tetragonal intermetallic La₂RuZn₄ (P4/nmm, No. 129) was studied in r2SCAN, where its K0 equals 85 GPa.
cubic intermetallic HfNiRhAl (F-43m, No. 216) was studied in r2SCAN, where its K0 equals 186 GPa.
Within r2SCAN, tetragonal intermetallic Ti₉Zn₂Al (P4/mmm, No. 123) is found to have a K0 of 109 GPa.
BiN3S4Cl4 (P-1) was studied in r2SCAN+rVV10, where its K0 equals 15 GPa.